Formula	Symmetry	Theory	Remark	net magnetic moment μ [μB/atom]
Ca3Zn4	Immm, no. 71	DFT-r2SCAN	-	0.00
TaWCoPb	P4/nmm, no. 129	DFT-r2SCAN	the magnetic order is undecided	0.00
KHf2Au3Ga3	P-6m2	r2SCAN+rVV10	-	0.00
CaTi2MoN4	P63/mmc	DFT-r2SCAN	-	0.00
Ta4RhPt7	C2, no. 5	DFT-r2SCAN	-	0.00
Mg5NbRh4	Cmmm, no. 65	DFT-r2SCAN	-	0.00
CaPd4Al	Cmmm, no. 65	DFT-r2SCAN	-	0.00
Mg8NbSb3N12	P2, no. 3	DFT-r2SCAN	-	0.00
Ag15Hg2Al15O32	R-3m	DFT-HSE06	-	0.00
NaBeAsO4	I-4, no. 82	DFT-r2SCAN	-	0.00
olivine Mn2GeO4	-	r2SCAN+U	-	0.00
Sc5Ir4Ga	Cmmm, no. 65	DFT-r2SCAN	-	0.00
Li3TeF	Pm-3m, no. 221	r2SCAN+rVV10	-	0.00
Ca3MgS4	R-3m, no. 166	DFT-r2SCAN	-	0.00
Cd3GaS4Cl	I-4, no. 82	r2SCAN+rVV10	-	0.00
Sc2TaAlC2	P63/mmc, no. 194	DFT-r2SCAN	-	0.00